First-principles data

compound  space group  case  functional  net spin moment of the cell [μB]  largest spin moment on one atom [μB]
M-type GdTaO4  C2/c  Zr substituting for Gd, 1 in 4  r2SCAN  20  6.915